Calculated properties

PBEsol (partly with r2SCAN force constants) + T-matrix and Boltzmann transport predicts that Pt substituting for Si in 3C-SiC (F4̄3m) (charge +2, no free-carrier scattering, 1e20 defects/cm³) (remark: the same calculation in r2SCAN missed its lab check on dopants that give free carriers; the defect's scattering is probably a little low; from a small supercell, whose images affect the defect strongly) has a mean phonon-defect scattering rate (2 THz) of 6.9 ns⁻¹, a mean phonon-defect scattering rate (3 THz) of 560 ns⁻¹, a mean phonon-defect scattering rate (4 THz) of 170 ns⁻¹, a mean phonon-defect scattering rate (6 THz) of 54 ns⁻¹, a mean phonon-defect scattering rate (8 THz) of 85 ns⁻¹ and a mean phonon-defect scattering rate (12 THz) of 100 ns⁻¹.
r²SCAN predicts that an O atom (bonded to 2 In and 1 Ga; 3.57 Å from the defect) at interstitial H (charge +1; as a hydroxyl; nearest metals In at 2.5 Å, In at 2.6 Å, In at 2.7 Å, Zn at 2.9 Å and Ga at 3.2 Å) in amorphous InGaZnO4 of low density (4.75 g/cm³) (remark: such values missed their lab check; a learned potential made the glass) has a quadrupole coupling C_Q of ¹⁷O of 4.97 MHz and a field-gradient asymmetry η of 0.47.
CCSD(T)//PBE0-D3(BJ) gives the gas-phase reaction Mg(CF3)Cl → MgCl + CF3 (remark: not checked against measurements) a bond dissociation enthalpy at 298 K of 269.7 kJ/mol.
r2SCAN-D4//ωB97X-D3(BJ) gives the gas-phase dissociation NHiPr → NiPr + H (parent molecule: isopropylaminyl radical) (remark: not checked against measurements) a bond dissociation energy at 0 K of 3.57 eV.
TASK on r2SCAN geometries predicts that InGaZnO₄:Ta (R3m, 11.1% substitution on the Ga site, [Ta] = 1.4×10²¹ cm⁻³) (crystal with Ga and Zn in separate layers, periodic array of neutral dopants, at the undoped r2SCAN lattice, no spin-orbit coupling) (remark: the same calculation in HSE06 missed its lab check) has a calculated change in the band gap (undoped host with as many electrons in jellium) of -0.064 eV, a rise of the absorption edge (undoped host with as many electrons in jellium) of 1.755 eV, an optical effective mass (undoped host with as many electrons in jellium) of 0.624 m_e and a unscreened plasma energy (undoped host with as many electrons in jellium) of 2.45 eV.
r²SCAN gives wurtzite AlN containing 16.7 at.% gadolinium relative to total cations ((0001) film at 0% biaxial strain, one quasi-random Al40Gd8N48 cell, uniform polarization reversal through the layered hexagonal structure) a spontaneous polarization (half the charge switched along c) of 121.1 μC/cm².
harmonic transition-state theory on RPBE//rev-vdW-DF2 gives the loss of one O atom from adsorbed CH₃N(C)CH₂CH(CH₂)O to the Ni(111) surface, leaving CH₃N(C)CH₂CHCH₂* and O* a log10 of the forward rate constant in s⁻¹ (200 °C) of 8.7, a log10 of the forward rate constant in s⁻¹ (300 °C) of 9.5, a log10 of the forward rate constant in s⁻¹ (400 °C) of 10.1 and a log10 of the backward rate constant in s⁻¹ (300 °C, per site at unit coverages) of 2.7.
r2SCAN with a full core hole gives the O atom (of those within 4 Å) whose 1s level changes most at an O vacancy (charge 0) in amorphous In-Ga-Zn-O (In:Ga:Zn = 1:1:2) (remark: such values missed their lab check; a learned potential made the glass; some sites may ionize in a larger cell; some sites aren't minima in HSE06; some sites include a lasting rearrangement of the glass) a centroid of the O K-edge absorption (over 528 to 548 eV, with 1 eV broadening, calibrated to ZnO's measured peak, highest of 16 sites) of 538.84 eV, a scatter (1σ) of the centroid of the O K-edge absorption (over 16 sites) of 0.21 eV, a shift of the onset of the O K-edge absorption (relative to the same atom without the defect, mean over 16 sites) of -0.12 eV, a shift of the onset of the O K-edge absorption (relative to the same atom without the defect, lowest of 16 sites) of -0.74 eV, a shift of the onset of the O K-edge absorption (relative to the same atom without the defect, highest of 16 sites) of 0.80 eV and a scatter (1σ) of the shift of the onset of the O K-edge absorption (over 16 sites) of 0.45 eV.
LAK on r2SCAN geometries predicts that an O atom (neighbours Ga at 1.89 Å (which has 3 O), Ga at 1.93 Å (4 O), Ga at 2.09 Å (5 O), In at 2.35 Å (6 O); 3.69 Å from the defect) at an O vacancy holding one H (charge 0; as H on metal; the missing O was bonded to 2 Ga; nearest metals Ga at 1.6 Å, Ga at 1.9 Å, Ga at 2.6 Å, In at 3.2 Å and Ga at 3.5 Å) in amorphous oxide of In and Ga in the atomic ratio 1:2 (remark: a learned potential made the glass; it may ionize in a larger cell; this form is never the stable one in HSE06) has a net s spin on the atom (in its PAW sphere) of 0.006 electrons and a net p spin on the atom (in its PAW sphere) of 0.053 electrons.
optB88-vdW//r2SCAN+rVV10 predicts that the reaction [C6H4N3]* + MoCl5 → Cl* + [C6H4N3]MoCl4 at a full inhibitor layer of benzotriazole (bound by benzotriazole + NH2* → C6H4N3* + NH3; 3.4 per nm²) on a-Si₃N₄ with 4.3 NH₂/nm² and 4.3 NH/nm² (1.16 nm² cell) (remark: not checked against measurements; its edge-sharing tetrahedra may be unusually reactive; one patch of a glass that a learned potential made; the slab has a lower form) has a reaction energy (from the separated reactants to the adsorbed products) of -0.41 eV and a reaction energy (from the separated reactants to the separated products) of 0.65 eV.
r2SCAN+rVV10 predicts that the tetragonal polymorph of HfO₂ (P42/nmc) with silicon replacing 6.25% of the host cations (clamped to the polar phase's (111) plane at -3% biaxial strain, in its own lowest orientation, one quasi-random Hf30Si2O64 cell) (remark: not checked against measurements; the tetragonal cell is distorted, and is tetragonal only on average) has a mean optical permittivity of 4.58.
r²SCAN gives a Ga atom (with a share of the trapped electrons; neighbours O at 1.86, 1.91 and 1.97 Å; nearest metal Ga at 2.63 Å; 1.52 Å from the defect) at an O vacancy (charge 0; the missing O was bonded to 2 Ga and 1 Zn; nearest metals Ga at 1.4 Å, Ga at 1.5 Å, Zn at 2.1 Å, Ga at 2.8 Å and Ga at 3.7 Å) in amorphous In-Ga-Zn-O (In:Ga:Zn = 2:1:1) (remark: a learned potential made the glass) a gain of s electrons in the atom's sphere (relative to the same atom without the defect) of 0.08.
rev-vdW-DF2 on r2SCAN+rVV10 geometries gives one Re atom on free-standing graphene with a divacancy whose 4 rim atoms each carry one H (remark: not checked against measurements; the highest hop lies on one face, not in the crossing; assumes that the spin changes freely; leaving the opening costs more; a lower state that displaces an atom of the sheet isn't counted) a barrier to pass through the sheet from its deepest site of 2.75 eV.
G0W0 from r2SCAN + r2SCAN relaxation energies predicts that Ni substituting for Sn in tetragonal rutile SnO₂ (remark: less sure for a partly filled d or f shell; the host's gap may be too narrow; not converged with the cell's size; not checked against measurements) has a transition level above valence band (0/-1) of 2.12 eV.
r2SCAN+rVV10//rev-vdW-DF2 gives the reaction Mo((CH3)3CN)2(HN(CH3)2)(N(CH3)2)N* → Mo((CH3)3CN)2(N(CH3)2)N* + HN(CH3)2* on Mo/N-terminated β-Mo2N(001) (remark: the same calculation in rev-vdW-DF2 missed its lab check; only an estimate, as no saddle converged; the top lies below the separated reactants or products) an activation barrier from the adsorbed reactant of -0.02 eV.
r²SCAN predicts that interstitial F next to interstitial H in monoclinic HfO2 (P21/c) (net spin 1 μB at charge +1 and 0 μB at charge 0) (remark: this method missed its lab check) has a transition level above valence band (+1/0) of 0.33 eV and a transition level below conduction band (+1/0) of 4.26 eV.
rev-vdW-DF2//r2SCAN+rVV10 predicts that the reaction H* + H* → H2(g) (recombinative desorption) at two bonded surface atoms (Ga-H and N-H) on otherwise clean Al0.5Ga0.5N(10-10) (1.27 nm² cell) (remark: r2SCAN+rVV10 missed its lab check on barriers; one random arrangement of the alloy) has an activation barrier of 2.36 eV and a reverse barrier (from the adsorbed products) of 0.75 eV.
ωB97X-D3(BJ) gives gaseous CI3⁺ (singlet, cation of: triiodomethyl radical) a Hirshfeld charge on the C atom of -0.06 e and a Hirshfeld charge on each I atom of 0.35 e.
r2SCAN+rVV10 gives an inhibitor layer of trimethoxy(propyl)silane (bound by Si(nPr)(OMe)3 → SiC5H13O2* + CH3O*) on bare TiSi₂(001) in the C54 phase (1.57 nm² cell) (remark: this method missed its lab check on layers' densities and losses; sensitive to the site; the slab has a lower form) a saturation coverage (until sites run out or further molecules gain over 0.5 eV less than the first) of 1.3 molecules per nm².
PW6B95-D3(BJ)//ωB97X-D3(BJ) predicts that the formation of SnCl₃ and CH₃Cl from SnCl₄ and CH₃ via gas-phase abstraction (remark: the same calculation in ωB97M-V missed its lab check on activation energies) has an activation enthalpy at 298 K (from separated reactants, doublet path) of 28.4 kJ/mol.
optB86b-vdW gives a 3-monolayer-thick MoS₂ film stacked AbA/BcB/AbA (sites lettered from the bottom, anions in capitals) (remark: not checked against measurements) a mean electrostatic potential at layer 2's atoms minus layer 1's (from the bottom) of -48.6 mV and a mean electrostatic potential at layer 3's atoms minus layer 2's (from the bottom) of 48.6 mV.
PBE0-D3(BJ)//ωB97X-D3(BJ) gives the gas-phase ion-pair formation e⁻ + SnMe2(NMe2) → SnMe2⁺ + NMe2⁻ + e⁻ (remark: not checked against measurements) a thermochemical threshold energy at 0 K of 8.73 eV.
r²SCAN predicts that an In atom (bonded to 6 O; 4.00 Å from the defect) at interstitial H (charge -1; as a hydroxyl; nearest metals Zn at 2.4 Å, In at 2.7 Å, In at 2.8 Å, Ga at 2.9 Å and In at 3.1 Å) in amorphous In-Ga-Zn-O (In:Ga:Zn = 2:2:1) (remark: such values missed their lab check, which had only other elements; a learned potential made the glass; metals trap two of the electrons, and in HSE06 such forms are almost never as stable as charge +1) has a quadrupole coupling C_Q of ¹¹⁵In of -142 MHz and a field-gradient asymmetry η of 0.37.
transition-state theory on optB88-vdW//r2SCAN+rVV10 predicts that the reaction Hf(NMe2)4 → C8H23HfN4* + H* (by C-H scission; Hf(NMe2)4 = tetrakis(dimethylamido)hafnium) at a full inhibitor layer of 1-hexyne (bound by BuCCH → C6H9* + ½ H2; 6.3 per nm²), less one molecule per cell, on pristine Ru(0001) (1.57 nm² cell, gas at 10 Pa) (remark: not checked against measurements; from a constrained structure, not a true saddle; with estimated vibrations) has a Arrhenius activation energy of the reaction from the adsorbed state (250 °C) of 4.09 eV, a log10 of the rate constant of the reaction from the adsorbed state in s⁻¹ (250 °C) of -30.8 and a log10 of the reaction probability per collision (250 °C) of -43.4.
ωB97M(2)//PBE0-D3(BJ) gives the gas-phase reaction ZrCl3(hmds) → ZrCl3 + hmds (hmds: bis(trimethylsilyl)amido) (remark: not checked against measurements) a bond dissociation enthalpy at 298 K of 458.6 kJ/mol.
r2SCAN+rVV10//rev-vdW-DF2 gives the reaction CH2C* → CH2* + C* on Si-terminated Mo3Si(110) (remark: not checked against measurements) a reaction energy (each species adsorbed separately) of 1.16 eV.
detailed balance with unit sticking on rev-vdW-DF2 predicts that the Zn(C₂H₅)(acac) adsorbate on Mo(110) (acac: acetylacetonate) (remark: this method missed its lab check on binding energies; some starts fell apart, so it may be short-lived) has a log10 of the desorption rate constant in s⁻¹ (200 °C) of -18.1, a log10 of the desorption rate constant in s⁻¹ (300 °C) of -11.5 and a log10 of the desorption rate constant in s⁻¹ (400 °C) of -6.9.
r2SCAN+rVV10 gives the reaction [C2H3O2]* + Mo(CO)6 → [C2H3O2]Mo(CO)5* + CO at a full inhibitor layer of acetic acid (bound by AcOH + OH* → C2H3O2* + H2O; 5.4 per nm²) on amorphous Al₂O₃ surface bearing 7.2 OH groups per nm² (1.11 nm² cell) (remark: one patch of a glass that a learned potential made; the reference layer relaxed to a lower form; the slab has a lower form) a reacting Mo-O distance at the transition state of 2.80 Å and a reacting Mo-C distance at the transition state of 3.00 Å.
scalar-relativistic r2SCAN predicts that the isolated neutral Na–Bi diatomic system (lowest electronic state found, spin-unrestricted) has an expectation value of S² (0.6 Å apart) of 0.00, an expectation value of S² (0.7 Å apart) of 0.00, an expectation value of S² (0.8 Å apart) of 0.22, an expectation value of S² (0.9 Å apart) of 0.00, an expectation value of S² (1 Å apart) of 0.00 and an expectation value of S² (1.1 Å apart) of 0.00.
HSE predicts that Mg on Ga's site next to interstitial H in β-Ga2O3 (C2/m) (in its lowest form at each charge) (remark: the supercell may bias an open shell's anisotropy; not checked against measurements) has a slope of the formation energy with tensile biaxial strain in the (001) plane (charge +1, Fermi level at the valence band top) of -103 meV/% and a slope of the formation energy with tensile strain under uniaxial stress along [100] (charge +1, Fermi level at the valence band top) of -40 meV/%.
transition-state theory on r2SCAN+rVV10 gives the reaction RuCp2 → C10H9Ru* + H* (by C-H scission, with the H going to the surface's N; RuCp2 = bis(cyclopentadienyl)ruthenium) at a full inhibitor layer of bis(dimethylamino)dimethylsilane (bound by SiMe2(NMe2)2 → SiC4H12N* + C2H6N*; 1.1 per nm²) on clean TiN(100) surface (1.78 nm² cell, gas at 10 Pa) (remark: not checked against measurements; its electronic state is in doubt; with estimated vibrations) a log10 of the prefactor of the reaction from the adsorbed state in s⁻¹ (250 °C) of 12.8 and a log10 of the rate constant of the reaction from the adsorbed state in s⁻¹ (250 °C) of -0.5.
ωB97M-V//ωB97X-D3(BJ) predicts that the gas-phase electron-impact dissociative ionization e + H₂CN → HCN⁺ + H + 2e (parent molecule: methaniminyl radical) (remark: not checked against measurements) has a thermochemical threshold energy at 0 K of 14.52 eV.